Crystal & Space group & System & Method & Remark & Result \\
\hline
gadolinium lutetium oxide (GdLuO3) & Pnma, No. 62 & (001) surface, thickness t = 8.4 Å & HSE06 hybrid DFT & - & largest spin moment on one atom 6.949 μB \\
strontium zirconium lead oxide (Sr2ZrPbO6) & P21/c, No. 14 & Bi on the Zr site (Bi(Zr)), substituted fraction x = 1/4 & DFT-LDA & doubtful: it includes the strain energy of another functional's geometry & substitution energy 7.99 eV \\